Calculated properties

According to r2SCAN meta-GGA, CuAuF4 [I4/mcm] has a nearest neighbours (Au–F) of 2.02 Å and a nearest neighbours (Cu–F) of 2.25 Å.
According to r2SCAN meta-GGA, K6Zn3F14 [P3, #143] has a nearest neighbours (Zn–F) of 1.87 Å and a nearest neighbours (K–F) of 2.58 Å.
According to r2SCAN meta-GGA, Ca6AgAl [I4/mmm, #139] has a nearest neighbours (Ca–Ag) of 3.22 Å, a nearest neighbours (Ca–Al) of 3.22 Å and a nearest neighbours (Ca–Ca) of 3.51 Å.
At the r2SCAN meta-GGA level, TiCuZn [P4/nmm] shows a nearest neighbours (Cu–Zn) of 2.52 Å and a nearest neighbours (Ti–Cu) of 2.67 Å.
According to r2SCAN meta-GGA, Cu2Au6Al [P42/mnm, #136] has a nearest neighbours (Au–Al) of 2.61 Å and a nearest neighbours (Cu–Au) of 2.70 Å.
At the r2SCAN meta-GGA level, MnCoIrGe [F-43m, #216] shows a nearest neighbours (Co–Ge) of 2.57 Å, a nearest neighbours (Mn–Co) of 2.57 Å and a nearest neighbours (Mn–Ir) of 2.57 Å.
According to r2SCAN meta-GGA, CaInAl [Pnma, #62] has a nearest neighbours (In–Al) of 2.78 Å and a nearest neighbours (Ca–Al) of 3.25 Å.
According to r2SCAN meta-GGA, Sr2Ca8Mg [P4/mmm] has a nearest neighbours (Ca–Mg) of 3.42 Å, a nearest neighbours (Ca–Ca) of 3.78 Å and a nearest neighbours (Sr–Ca) of 4.01 Å.
According to r2SCAN meta-GGA, NdRhIn5 [P4/mmm] has a nearest neighbours (Rh–In) of 2.75 Å, a nearest neighbours (In–In) of 2.94 Å and a nearest neighbours (Nd–In) of 3.28 Å.
According to r2SCAN meta-GGA, Y3Zn [Immm, #71] has a nearest neighbours (Y–Zn) of 3.02 Å.
According to r2SCAN meta-GGA, SrLaAuIn [F-43m] has a nearest neighbours (La–Au) of 3.38 Å, a nearest neighbours (La–In) of 3.38 Å and a nearest neighbours (Sr–Au) of 3.38 Å.
According to r2SCAN+U, NiScO(BO3) [Pmc21, #26] has a nearest neighbours (B–O) of 1.36 Å, a nearest neighbours (Sc–O) of 1.97 Å and a nearest neighbours (Ni–O) of 1.98 Å.
According to r2SCAN+rVV10, C18H30O24Zn3 [C2, #5] has a nearest neighbours (H–O) of 0.97 Å, a nearest neighbours (H–C) of 1.08 Å, a nearest neighbours (C–O) of 1.26 Å, a nearest neighbours (C–C) of 1.39 Å and a nearest neighbours (Zn–O) of 2.02 Å.
At the r2SCAN+U+rVV10 level, Cs2NaCrCl6 [Fm-3m] shows a nearest neighbours (Cr–Cl) of 2.37 Å, a nearest neighbours (Na–Cl) of 2.74 Å and a nearest neighbours (Cs–Cl) of 3.62 Å.
According to r2SCAN meta-GGA, Zr2IrPt3Si4 [P-4m2, #115] has a nearest neighbours (Pt–Si) of 2.35 Å, a nearest neighbours (Ir–Si) of 2.45 Å and a nearest neighbours (Zr–Si) of 2.88 Å.
At the r2SCAN meta-GGA level, Na4TlF5 [C2/m, #12] shows a nearest neighbours (Na–F) of 2.23 Å and a nearest neighbours (Tl–F) of 2.67 Å.
At the r2SCAN meta-GGA level, ScHf3Al8 [R3m, #160] shows a nearest neighbours (Al–Al) of 2.63 Å, a nearest neighbours (Hf–Al) of 3.07 Å and a nearest neighbours (Sc–Al) of 3.09 Å.
According to r2SCAN meta-GGA, Y2Rh2Zn [C2/c, #15] has a nearest neighbours (Rh–Zn) of 2.56 Å and a nearest neighbours (Y–Rh) of 2.84 Å.
According to r2SCAN meta-GGA, Ca2NiCuSn4 [Amm2, #38] has a nearest neighbours (Ni–Sn) of 2.48 Å, a nearest neighbours (Cu–Sn) of 2.51 Å, a nearest neighbours (Ca–Cu) of 3.33 Å and a nearest neighbours (Ca–Sn) of 3.34 Å.
According to r2SCAN meta-GGA, ZnGe(PO4)2 [C2/m, #12] has a nearest neighbours (P–O) of 1.50 Å, a nearest neighbours (Ge–O) of 1.83 Å and a nearest neighbours (Zn–O) of 1.90 Å.
According to r2SCAN meta-GGA, CaCu2V2O8 [P21/c, #14] has a nearest neighbours (V–O) of 1.67 Å, a nearest neighbours (Cu–O) of 1.90 Å and a nearest neighbours (Ca–O) of 2.30 Å.
At the r2SCAN+rVV10 level, Sr3PbTe4 [P4/mmm, #123] shows a nearest neighbours (Pb–Te) of 3.29 Å and a nearest neighbours (Sr–Te) of 3.30 Å.
At the r2SCAN meta-GGA level, Ti4Co4Si7 [I4/mmm] shows a nearest neighbours (Co–Si) of 2.28 Å, a nearest neighbours (Si–Si) of 2.35 Å and a nearest neighbours (Ti–Si) of 2.58 Å.
At the r2SCAN meta-GGA level, Y4PdSn3 [Pmm2] shows a nearest neighbours (Pd–Sn) of 2.87 Å, a nearest neighbours (Y–Pd) of 2.96 Å, a nearest neighbours (Sn–Sn) of 3.01 Å and a nearest neighbours (Y–Sn) of 3.11 Å.